{"formula": "Sn3SrTe3Se", "sg": "Amm2, No. 38", "xc": "HISS", "volume [Å³ per atom]": 32.4}
{"formula": "Y2CuAl3", "sg": "Cm", "xc": "rev-vdW-DF2", "density of states within about 0.2 eV of the Fermi level [states/eV per atom]": 0.667}
{"formula": "Nb2CSi", "sg": "Pmm2", "xc": "LAK", "remark": "doubtful: it includes the strain energy of another functional's geometry", "energy of formation [eV per atom]": -0.16}
{"formula": "V4Mn2Ir5Ru", "sg": "I4/mmm", "xc": "MGGAC", "density of states within about 0.4 eV of the Fermi level [states/eV per atom]": 0.833, "spin polarisation near the Fermi level [%]": 50.40, "largest spin moment on one atom [μB]": 3.882}